First-principles data

Calculations on bcc Fe(110) (space group Im$\bar{3}$m, No. 229) (8.0 Å thick) with GGA-PBE (remark: doubtful) yield a spin polarisation near the Fermi level of -19.59 %.